monoclinic magnesium hexafluoroantimonate [C2, No. 5] | r2SCAN+rVV10 | isochoric specific heat at 298 K: 0.601 J/(g K)